DFT results

DFT (PBEsol) run on CoAl (space group R-3m), (10-10) surface, 5.4 Å film finished: work function = 4.3 eV